Simulation summary

Q: What does r²SCAN+rVV10 on r²SCAN geometries give for the recoil ejection of ZnCl from the surface of wurtzite ZnO(101̄0), initially bare, with O replaced by 2 Cl at 0.7 per nm² (ZnCl with its bridging ligands kicked collectively along the outward normal, 2 Zn–O + 1 Zn–Cl + 1 Cl–Zn bonds to the surface, Zn depth 1.71 Å below the top atom, cell area 1.34 nm², 0 K) (remark: not checked against measurements)?
A: The neutral ZnCl removal energy at frozen geometry is 6.26 eV.

Task: estimate the r2SCAN result for the recoil ejection of SiF from the surface of Si(100)-(2×1), with one Cl on each dimer atom, then modified (Cl replaced by F: 0.8 per nm²) (kick along the outward normal to the group SiF as a whole, which has 3 Si-Si bonds to the surface and whose Si lies 1.95 Å below the highest atom, 1.18 nm² cell at 0 K) (remark: this method missed its lab check on differences between elements' cohesive energies).
Answer: neutral SiF removal energy at frozen geometry 6.25 eV

Q: What does r²SCAN+rVV10 on r²SCAN geometries give for the recoil ejection of S from the surface of initially clean monoclinic HfO₂(1̄11) with 0.8 S per nm² substituted for O (1.31 nm² slab at 0 K, outermost S launched along the outward normal, 3 bonds to substrate Hf) (remark: not checked against measurements)?
A: The frozen-geometry removal energy E_rem of neutral S is 8.03 eV.

Q: What does r2SCAN give for the recoil ejection of H from the surface of α-cristobalite SiO2(101) with 4.9 F per nm², then modified (added HF: 0.6 per nm²) (kick along the outward normal to the H atom, which has 1 H-O bond to the surface and is outermost, 1.63 nm² cell at 0 K) (remark: not checked against measurements)?
A: The frozen-geometry removal energy E_rem of neutral H is 5.57 eV.

Task: estimate the RPBE on r²SCAN geometries result for the recoil ejection of AlF from the surface of F-modified Al(100) (3.1 F nm⁻² added to the bare surface) (kick along the outward normal to the group AlF as a whole with ligands that it shared with its neighbours, which has 7 Al-Al and 1 F-Al bonds to the surface and whose Al lies 3.82 Å below the highest atom, 1.27 nm² cell at 0 K) (remark: the same calculation in r2SCAN missed its lab check on differences between elements' cohesive energies).
Answer: neutral AlF removal energy at frozen geometry 3.87 eV